Simulation summary

Q: What does DFT-HSE06 give for zirconium-doped wurtzite Zn₀.₆₇Mg₀.₃₃O (4.17% of the cation sites) with 4.17% compensating cation vacancies (stress-free, one quasi-random Zn28Mg16Zr2O48 cell) (remark: not checked against measurements)?
A: The lattice constant a is 3.301 Å and the lattice constant c is 5.054 Å.

Q: What does DFT (LDA) give for Y-doped wurtzite Al₀.₇₅Sc₀.₂₅N with Y on 8.33% of cation sites (stress-free, one quasi-random Al32Sc12Y4N48 cell) (remark: not checked against measurements)?
A: The lattice constant a is 3.266 Å and the lattice constant c is 4.963 Å.

Task: estimate the DFT-PBEsol result for rock-salt ScSb (remark: without dispersion, so weakly bound layers or chains may lie too far apart).
Answer: lattice constant a 5.804 Å
Experimentally, ScSb (Fm-3m) has a = 5.86 Å (rock-salt).

Q: What does r²SCAN+rVV10 give for Pca21-phase ZrO₂ in which Ge fills adjacent cation planes normal to b in turn, on 6.25% of the cation sites (stress-free, Zr30Ge2O64 cell) (remark: not checked against measurements)?
A: The lattice constant a is 5.285 Å, the lattice constant b is 5.052 Å and the lattice constant c is 5.075 Å.